Nb3TaNi4Sb4O24 in P1, triclinic
functional: Meep, on r²SCAN+U with the gap of HSE06
polarization contrast ratio of the wire grid at a wavelength of 193 nm: 36.0 dB
wire-grid pass-axis transmission (193 nm): 27 %